compound & symmetry & theory & result \\
\hline
InAlSb2 & P-4m2 & revPBE & theoretical smallest direct gap 0.681 eV \\
CdGaAlSe₄ & I4̄, No. 82 & r2SCAN & energy of formation -0.86 eV/atom \\
Fe9Ga2Ge & I4/mmm & PBE & volume 12.0 Å³/atom \\
Sr2RuTaO6 & P4/mmm & PBE & volume 13.0 Å³/atom \\